With r²SCAN+rVV10, we obtain for the Ruddlesden-Popper form of Ba4Sn3O10 (fully relaxed, space group I4/mmm, axes of the ideal Ruddlesden-Popper cell with a ≤ b) (remark: this method missed its lab check) a soft-mode wavenumber along a of 133 cm-1, a soft-mode frequency ωs in the b direction of 133 cm-1, a soft TO mode frequency for E ∥ c of 144 cm-1, a soft-mode share of the a-axis lattice permittivity of 0.17, a soft-mode fraction of the ionic dielectric tensor component ε_ion,bb of 0.17 and a relative contribution of the soft mode to the lattice dielectric constant along c of 0.40.
Calculations on rutile TiO2 ((100) film strained 50% of the way to the lattice of SnO2, space group Pnn2, the ideal rutile cell's axes) with r²SCAN+rVV10 (remark: this method missed its lab check; the cell is polar, so this may be a frozen ferroelectric's response; r2SCAN+rVV10 missed a lab check of how strain shifts anatase's soft mode; undoped rutile TiO2 comes out much too soft) yield a soft-mode wavenumber along a of 163 cm-1, a soft-mode frequency ωs in the b direction of 145 cm-1, a soft TO mode frequency for E ∥ c of 207 cm-1, a soft-mode share of the a-axis lattice permittivity of 0.95, a soft-mode fraction of the ionic dielectric tensor component ε_ion,bb of 0.96 and a relative contribution of the soft mode to the lattice dielectric constant along c of 0.97.
Calculations on perovskite-type PrAlO3 (space group R-3c, zero stress, pseudocubic axes with a ≤ b ≤ c) with LDA (remark: the same calculation in r2SCAN+rVV10 missed its lab check) yield a soft-mode wavenumber along a of 165 cm-1, a soft-mode frequency ωs in the b direction of 165 cm-1, a soft TO mode frequency for E ∥ c of 165 cm-1, a soft-mode share of the a-axis lattice permittivity of 0.36, a soft-mode fraction of the ionic dielectric tensor component ε_ion,bb of 0.36 and a relative contribution of the soft mode to the lattice dielectric constant along c of 0.36.
Calculations on perovskite CaTiO3 with 2 substitutional Y_Ca and 1 V_Ca in 8 formula units (most stable of the arrangements considered, mechanically free, symmetry Pm, pseudocubic a, b, c from shortest to longest) with PBEsol (remark: the same calculation in r2SCAN+rVV10 missed its lab check; the perovskite cell's tilts and polarity may come from its cation order; the cell is polar, so this may be a frozen ferroelectric's response) yield a soft-mode wavenumber along a of 78 cm-1, a soft-mode frequency ωs in the b direction of 117 cm-1, a soft TO mode frequency for E ∥ c of 154 cm-1, a soft-mode share of the a-axis lattice permittivity of 0.65, a soft-mode fraction of the ionic dielectric tensor component ε_ion,bb of 0.47 and a relative contribution of the soft mode to the lattice dielectric constant along c of 0.12.
Calculations on rutile TiO2 with 1 Zn for Ti and 2 Ta for Ti in 8 formula units (lowest arrangement found, stress-free, space group Imm2, the ideal rutile cell's axes a ≤ b) with PBEsol (remark: the same calculation in r2SCAN+rVV10 missed its lab check; functionals disagree on whether it's polar; the cell is polar, so this may be a frozen ferroelectric's response; undoped rutile TiO2 comes out much too soft) yield a soft-mode wavenumber along a of 47 cm-1, a soft-mode frequency ωs in the b direction of 47 cm-1, a soft TO mode frequency for E ∥ c of 76 cm-1, a soft-mode share of the a-axis lattice permittivity of 0.33, a soft-mode fraction of the ionic dielectric tensor component ε_ion,bb of 0.33 and a relative contribution of the soft mode to the lattice dielectric constant along c of 0.45.
Calculations on a perovskite SrTiO3 supercell of 8 formula units with 2 Ti replaced by Nb and 1 Sr removed (lowest-energy configuration found, zero stress, space group P2, pseudocubic axes with a ≤ b ≤ c) with LDA (remark: the same calculation in r2SCAN+rVV10 missed its lab check; the cell is polar, so this may be a frozen ferroelectric's response; omits the quantum motion that keeps real SrTiO3 non-polar) yield a soft-mode wavenumber along a of 88 cm-1, a soft-mode frequency ωs in the b direction of 52 cm-1, a soft TO mode frequency for E ∥ c of 149 cm-1, a soft-mode share of the a-axis lattice permittivity of 0.42, a soft-mode fraction of the ionic dielectric tensor component ε_ion,bb of 0.14 and a relative contribution of the soft mode to the lattice dielectric constant along c of 0.16.
With PBEsol, we obtain for anatase TiO2 co-doped with 1 Bi and 1 Ta on Ti sites per 8 formula units (relaxed to zero stress, lowest-energy configuration sampled, SG P1, axes as in ideal anatase, a ≤ b) (remark: the same calculation in r2SCAN+rVV10 missed its lab check; the cell is polar, so this may be a frozen ferroelectric's response) a soft-mode wavenumber along a of 126 cm-1, a soft-mode frequency ωs in the b direction of 237 cm-1, a soft TO mode frequency for E ∥ c of 223 cm-1, a soft-mode share of the a-axis lattice permittivity of 0.14, a soft-mode fraction of the ionic dielectric tensor component ε_ion,bb of 0.10 and a relative contribution of the soft mode to the lattice dielectric constant along c of 0.11.
Calculations on Hf-alloyed anatase TiO2 with 1 Hf on the Ti sublattice per 16 formula units (fully relaxed, P-4m2, axes of the ideal anatase cell, a ≤ b) with LDA (remark: the same calculation in r2SCAN+rVV10 missed its lab check) yield a soft-mode wavenumber along a of 237 cm-1, a soft-mode frequency ωs in the b direction of 237 cm-1, a soft TO mode frequency for E ∥ c of 334 cm-1, a soft-mode share of the a-axis lattice permittivity of 0.64, a soft-mode fraction of the ionic dielectric tensor component ε_ion,bb of 0.64 and a relative contribution of the soft mode to the lattice dielectric constant along c of 0.57.
Calculations on TiO2 in the rutile structure with Si occupying 1 of the Ti sites in 8 formula units ((110) thin film, -2% in-plane biaxial strain, C2/m structure, parent rutile axes a ≤ b) with LDA (remark: the same calculation in r2SCAN+rVV10 missed its lab check; for one orientation of the dopants; r2SCAN+rVV10 missed a lab check of how strain shifts anatase's soft mode; undoped rutile TiO2 comes out much too soft) yield a soft-mode wavenumber along a of 86 cm-1, a soft-mode frequency ωs in the b direction of 86 cm-1, a soft TO mode frequency for E ∥ c of 245 cm-1, a soft-mode share of the a-axis lattice permittivity of 0.20, a soft-mode fraction of the ionic dielectric tensor component ε_ion,bb of 0.20 and a relative contribution of the soft mode to the lattice dielectric constant along c of 0.18.
Calculations on the anatase modification of TiO2 ((100) film at -2% biaxial strain, space group Imma, the ideal anatase cell's axes) with r²SCAN+rVV10 (remark: this method missed its lab check; r2SCAN+rVV10 missed a lab check of how strain shifts anatase's soft mode) yield a soft-mode wavenumber along a of 196 cm-1, a soft-mode frequency ωs in the b direction of 282 cm-1, a soft TO mode frequency for E ∥ c of 363 cm-1, a soft-mode share of the a-axis lattice permittivity of 0.88, a soft-mode fraction of the ionic dielectric tensor component ε_ion,bb of 0.67 and a relative contribution of the soft mode to the lattice dielectric constant along c of 0.99.
Calculations on anatase TiO2:Y,Li (1 Y replacing Ti, 1 interstitial Li, 8-formula-unit cell) (relaxed to zero stress, lowest-energy configuration sampled, SG P1, axes as in ideal anatase, a ≤ b) with PBEsol (remark: the same calculation in r2SCAN+rVV10 missed its lab check; functionals give different space groups; the cell is polar, so this may be a frozen ferroelectric's response) yield a soft-mode wavenumber along a of 247 cm-1, a soft-mode frequency ωs in the b direction of 118 cm-1, a soft TO mode frequency for E ∥ c of 273 cm-1, a soft-mode share of the a-axis lattice permittivity of 0.29, a soft-mode fraction of the ionic dielectric tensor component ε_ion,bb of 0.30 and a relative contribution of the soft mode to the lattice dielectric constant along c of 0.12.
With LDA, we obtain for Ce-alloyed anatase TiO2 with 1 Ce on the Ti sublattice per 16 formula units (stress-free, space group C2, the ideal anatase cell's axes a ≤ b) (remark: the same calculation in r2SCAN+rVV10 missed its lab check) a soft-mode wavenumber along a of 39 cm-1, a soft-mode frequency ωs in the b direction of 39 cm-1, a soft TO mode frequency for E ∥ c of 278 cm-1, a soft-mode share of the a-axis lattice permittivity of 0.17, a soft-mode fraction of the ionic dielectric tensor component ε_ion,bb of 0.17 and a relative contribution of the soft mode to the lattice dielectric constant along c of 0.24.
With r²SCAN+rVV10, we obtain for anatase TiO2 co-doped with 1 B on Ti and 1 F on O sites per 8 formula units (relaxed to zero stress, lowest-energy configuration sampled, SG P1, axes as in ideal anatase, a ≤ b) (remark: this method missed its lab check; the cell is polar, so this may be a frozen ferroelectric's response) a soft-mode wavenumber along a of 91 cm-1, a soft-mode frequency ωs in the b direction of 235 cm-1, a soft TO mode frequency for E ∥ c of 280 cm-1, a soft-mode share of the a-axis lattice permittivity of 0.11, a soft-mode fraction of the ionic dielectric tensor component ε_ion,bb of 0.13 and a relative contribution of the soft mode to the lattice dielectric constant along c of 0.16.
With LDA, we obtain for perovskite-type BaSnO3 (I4/mcm phase, (001) film, biaxial strain of -3%, a ≤ b in pseudocubic notation) (remark: the same calculation in r2SCAN+rVV10 missed its lab check; r2SCAN+rVV10 missed a lab check of how strain shifts anatase's soft mode) a soft-mode wavenumber along a of 147 cm-1, a soft-mode frequency ωs in the b direction of 147 cm-1, a soft TO mode frequency for E ∥ c of 218 cm-1, a soft-mode share of the a-axis lattice permittivity of 0.20, a soft-mode fraction of the ionic dielectric tensor component ε_ion,bb of 0.20 and a relative contribution of the soft mode to the lattice dielectric constant along c of 0.90.
With LDA, we obtain for TiO2 in the anatase structure with 1 interstitial Ga accompanying 3 Ga-for-Ti substitution per 12 formula units (relaxed to zero stress, lowest-energy configuration sampled, SG P1, axes as in ideal anatase, a ≤ b) (remark: the same calculation in r2SCAN+rVV10 missed its lab check) a soft-mode wavenumber along a of 252 cm-1, a soft-mode frequency ωs in the b direction of 254 cm-1, a soft TO mode frequency for E ∥ c of 309 cm-1, a soft-mode share of the a-axis lattice permittivity of 0.19, a soft-mode fraction of the ionic dielectric tensor component ε_ion,bb of 0.27 and a relative contribution of the soft mode to the lattice dielectric constant along c of 0.19.
With PBEsol, we obtain for a rutile TiO2 supercell (8 formula units) containing 2 interstitial Li plus 2 La substituting for Ti (lowest arrangement found, stress-free, space group Ima2, the ideal rutile cell's axes a ≤ b) (remark: the same calculation in r2SCAN+rVV10 missed its lab check; undoped rutile TiO2 comes out much too soft) a soft-mode wavenumber along a of 62 cm-1, a soft-mode frequency ωs in the b direction of 62 cm-1, a soft TO mode frequency for E ∥ c of 155 cm-1, a soft-mode share of the a-axis lattice permittivity of 0.26, a soft-mode fraction of the ionic dielectric tensor component ε_ion,bb of 0.26 and a relative contribution of the soft mode to the lattice dielectric constant along c of 0.18.
With LDA, we obtain for Ruddlesden-Popper Sr2TiO4 ((001) film at -0.5% biaxial strain, space group I4/mmm, the ideal Ruddlesden-Popper cell's axes a ≤ b) (remark: the same calculation in r2SCAN+rVV10 missed its lab check; r2SCAN+rVV10 missed a lab check of how strain shifts anatase's soft mode) a soft-mode wavenumber along a of 150 cm-1, a soft-mode frequency ωs in the b direction of 150 cm-1, a soft TO mode frequency for E ∥ c of 223 cm-1, a soft-mode share of the a-axis lattice permittivity of 0.63, a soft-mode fraction of the ionic dielectric tensor component ε_ion,bb of 0.63 and a relative contribution of the soft mode to the lattice dielectric constant along c of 0.32.
With PBEsol, we obtain for perovskite-type KNbO3 ((001) film, biaxial ε∥ = +2%, SG Amm2, pc axes a ≤ b) (remark: the same calculation in r2SCAN+rVV10 missed its lab check; the cell is polar, so this may be a frozen ferroelectric's response; r2SCAN+rVV10 missed a lab check of how strain shifts anatase's soft mode) a soft-mode wavenumber along a of 280 cm-1, a soft-mode frequency ωs in the b direction of 280 cm-1, a soft TO mode frequency for E ∥ c of 147 cm-1, a soft-mode share of the a-axis lattice permittivity of 0.37, a soft-mode fraction of the ionic dielectric tensor component ε_ion,bb of 0.38 and a relative contribution of the soft mode to the lattice dielectric constant along c of 0.81.
Calculations on perovskite CaTiO3 with 2 Hf for Ti in 8 formula units (one quasi-random cell, stress-free, space group P21, pseudocubic axes a ≤ b ≤ c) with PBEsol (remark: the same calculation in r2SCAN+rVV10 missed its lab check) yield a soft-mode wavenumber along a of 43 cm-1, a soft-mode frequency ωs in the b direction of 107 cm-1, a soft TO mode frequency for E ∥ c of 41 cm-1, a soft-mode share of the a-axis lattice permittivity of 0.94, a soft-mode fraction of the ionic dielectric tensor component ε_ion,bb of 0.32 and a relative contribution of the soft mode to the lattice dielectric constant along c of 0.20.
Calculations on perovskite-type LaAlO3 (I4/mcm phase, (001) film, biaxial strain of -3%, a ≤ b in pseudocubic notation) with r²SCAN+rVV10 (remark: this method missed its lab check; r2SCAN+rVV10 missed a lab check of how strain shifts anatase's soft mode) yield a soft-mode wavenumber along a of 206 cm-1, a soft-mode frequency ωs in the b direction of 206 cm-1, a soft TO mode frequency for E ∥ c of 192 cm-1, a soft-mode share of the a-axis lattice permittivity of 0.74, a soft-mode fraction of the ionic dielectric tensor component ε_ion,bb of 0.74 and a relative contribution of the soft mode to the lattice dielectric constant along c of 0.78.
Calculations on rutile TiO2 with 1 Pb for Ti and 1 O vacancy in 12 formula units (lowest arrangement found, stress-free, space group Pm, the ideal rutile cell's axes a ≤ b) with PBEsol (remark: the same calculation in r2SCAN+rVV10 missed its lab check; the rutile cell is partly reconstructed; the rutile cell can't hold a distortion that may lower it; the cell is polar, so this may be a frozen ferroelectric's response; undoped rutile TiO2 comes out much too soft) yield a soft-mode wavenumber along a of 154 cm-1, a soft-mode frequency ωs in the b direction of 154 cm-1, a soft TO mode frequency for E ∥ c of 62 cm-1, a soft-mode share of the a-axis lattice permittivity of 0.29, a soft-mode fraction of the ionic dielectric tensor component ε_ion,bb of 0.29 and a relative contribution of the soft mode to the lattice dielectric constant along c of 0.43.
With LDA, we obtain for (La, F) co-doped rutile TiO2 with 1 La replacing Ti and 1 F replacing O in 16 formula units (lowest-energy arrangement identified, zero stress, space group Cm (No. 8), axes of the ideal rutile cell with a ≤ b) (remark: the same calculation in r2SCAN+rVV10 missed its lab check; the rutile cell is partly reconstructed; the rutile cell can't hold a distortion that may lower it; the cell is polar, so this may be a frozen ferroelectric's response; undoped rutile TiO2 comes out much too soft) a soft-mode wavenumber along a of 65 cm-1, a soft-mode frequency ωs in the b direction of 65 cm-1, a soft TO mode frequency for E ∥ c of 67 cm-1, a soft-mode share of the a-axis lattice permittivity of 0.19, a soft-mode fraction of the ionic dielectric tensor component ε_ion,bb of 0.16 and a relative contribution of the soft mode to the lattice dielectric constant along c of 0.36.
With LDA, we obtain for the anatase modification of TiO2 ((001) film strained 50% of the way to the lattice of LaNiO3, space group I41/amd, the ideal anatase cell's axes a ≤ b) (remark: the same calculation in r2SCAN+rVV10 missed its lab check; r2SCAN+rVV10 missed a lab check of how strain shifts anatase's soft mode) a soft-mode wavenumber along a of 237 cm-1, a soft-mode frequency ωs in the b direction of 237 cm-1, a soft TO mode frequency for E ∥ c of 348 cm-1, a soft-mode share of the a-axis lattice permittivity of 0.78, a soft-mode fraction of the ionic dielectric tensor component ε_ion,bb of 0.78 and a relative contribution of the soft mode to the lattice dielectric constant along c of 1.
Calculations on rutile TiO2 with 2 Ti replaced by Ga and 1 oxygen vacancy in a supercell of 8 formula units ((110) film with in-plane lattice fixed to SnO2, most favorable arrangement found, P1 symmetry, a ≤ b in the ideal rutile frame) with r²SCAN+rVV10 (remark: this method missed its lab check; for one orientation of the dopants; the cell is polar, so this may be a frozen ferroelectric's response; r2SCAN+rVV10 missed a lab check of how strain shifts anatase's soft mode; undoped rutile TiO2 comes out much too soft) yield a soft-mode wavenumber along a of 267 cm-1, a soft-mode frequency ωs in the b direction of 185 cm-1, a soft TO mode frequency for E ∥ c of 94 cm-1, a soft-mode share of the a-axis lattice permittivity of 0.15, a soft-mode fraction of the ionic dielectric tensor component ε_ion,bb of 0.10 and a relative contribution of the soft mode to the lattice dielectric constant along c of 0.10.
With LDA, we obtain for the Ruddlesden-Popper form of Ba3Sn2O7 (fully relaxed, space group I4/mmm, axes of the ideal Ruddlesden-Popper cell with a ≤ b) (remark: the same calculation in r2SCAN+rVV10 missed its lab check) a soft-mode wavenumber along a of 126 cm-1, a soft-mode frequency ωs in the b direction of 126 cm-1, a soft TO mode frequency for E ∥ c of 151 cm-1, a soft-mode share of the a-axis lattice permittivity of 0.22, a soft-mode fraction of the ionic dielectric tensor component ε_ion,bb of 0.22 and a relative contribution of the soft mode to the lattice dielectric constant along c of 0.40.
Calculations on SrHfO3 perovskite containing 1 strontium vacancy and 1 oxygen vacancy per 8 formula units (most stable of the arrangements considered, mechanically free, symmetry Pm, pseudocubic a, b, c from shortest to longest) with r²SCAN+rVV10 (remark: this method missed its lab check) yield a soft-mode wavenumber along a of 29 cm-1, a soft-mode frequency ωs in the b direction of 232 cm-1, a soft TO mode frequency for E ∥ c of 210 cm-1, a soft-mode share of the a-axis lattice permittivity of 0.11, a soft-mode fraction of the ionic dielectric tensor component ε_ion,bb of 0.11 and a relative contribution of the soft mode to the lattice dielectric constant along c of 0.10.
Calculations on rutile TiO2 with 2 Al for Ti and 1 O vacancy in 8 formula units (lowest arrangement found, (110) film strained 50% of the way to the lattice of MoO2, space group Cm, the ideal rutile cell's axes a ≤ b) with PBEsol (remark: the same calculation in r2SCAN+rVV10 missed its lab check; the cell is polar, so this may be a frozen ferroelectric's response; r2SCAN+rVV10 missed a lab check of how strain shifts anatase's soft mode; undoped rutile TiO2 comes out much too soft) yield a soft-mode wavenumber along a of 216 cm-1, a soft-mode frequency ωs in the b direction of 216 cm-1, a soft TO mode frequency for E ∥ c of 113 cm-1, a soft-mode share of the a-axis lattice permittivity of 0.17, a soft-mode fraction of the ionic dielectric tensor component ε_ion,bb of 0.17 and a relative contribution of the soft mode to the lattice dielectric constant along c of 0.63.
Calculations on anatase TiO2 with 2 Lu for Ti and 1 O vacancy in 12 formula units (lowest arrangement found, stress-free, space group P1, the ideal anatase cell's axes a ≤ b) with LDA (remark: the same calculation in r2SCAN+rVV10 missed its lab check) yield a soft-mode wavenumber along a of 257 cm-1, a soft-mode frequency ωs in the b direction of 86 cm-1, a soft TO mode frequency for E ∥ c of 373 cm-1, a soft-mode share of the a-axis lattice permittivity of 0.10, a soft-mode fraction of the ionic dielectric tensor component ε_ion,bb of 0.19 and a relative contribution of the soft mode to the lattice dielectric constant along c of 0.12.
Calculations on a perovskite SrTiO3 supercell of 4 formula units with 2 Ti replaced by In and 1 O removed (lowest-energy config. found, stress = 0, SG Cm, pseudocubic a ≤ b ≤ c) with LDA (remark: the same calculation in r2SCAN+rVV10 missed its lab check; omits the quantum motion that keeps real SrTiO3 non-polar) yield a soft-mode wavenumber along a of 46 cm-1, a soft-mode frequency ωs in the b direction of 177 cm-1, a soft TO mode frequency for E ∥ c of 64 cm-1, a soft-mode share of the a-axis lattice permittivity of 0.38, a soft-mode fraction of the ionic dielectric tensor component ε_ion,bb of 0.14 and a relative contribution of the soft mode to the lattice dielectric constant along c of 0.20.
With r²SCAN+rVV10, we obtain for TiO2 in the rutile structure with Hf occupying 3 of the Ti sites in 8 formula units (single Imm2 quasirandom structure, fully optimized at zero pressure, rutile prototype axes, a ≤ b) (remark: this method missed its lab check; the cell is polar, so this may be a frozen ferroelectric's response; undoped rutile TiO2 comes out much too soft) a soft-mode wavenumber along a of 169 cm-1, a soft-mode frequency ωs in the b direction of 169 cm-1, a soft TO mode frequency for E ∥ c of 98 cm-1, a soft-mode share of the a-axis lattice permittivity of 0.54, a soft-mode fraction of the ionic dielectric tensor component ε_ion,bb of 0.54 and a relative contribution of the soft mode to the lattice dielectric constant along c of 0.17.
With LDA, we obtain for anatase TiO2:In,H (1 In replacing Ti, 1 interstitial H, 8-formula-unit cell) (lowest-energy ordering found, mechanically free, monoclinic Cm, ideal anatase axes chosen so that a ≤ b) (remark: the same calculation in r2SCAN+rVV10 missed its lab check) a soft-mode wavenumber along a of 112 cm-1, a soft-mode frequency ωs in the b direction of 140 cm-1, a soft TO mode frequency for E ∥ c of 351 cm-1, a soft-mode share of the a-axis lattice permittivity of 0.11, a soft-mode fraction of the ionic dielectric tensor component ε_ion,bb of 0.17 and a relative contribution of the soft mode to the lattice dielectric constant along c of 0.10.
With PBEsol, we obtain for a cell of 16 MgO formula units in the NaCl structure with 1 Be substituting for Mg ((111) film clamped to the lattice of NbN, space group Cm, pseudocubic axes a ≤ b ≤ c) (remark: the same calculation in r2SCAN+rVV10 missed its lab check; r2SCAN+rVV10 missed a lab check of how strain shifts anatase's soft mode) a soft-mode wavenumber along a of 317 cm-1, a soft-mode frequency ωs in the b direction of 317 cm-1, a soft TO mode frequency for E ∥ c of 317 cm-1, a soft-mode share of the a-axis lattice permittivity of 0.13, a soft-mode fraction of the ionic dielectric tensor component ε_ion,bb of 0.14 and a relative contribution of the soft mode to the lattice dielectric constant along c of 0.14.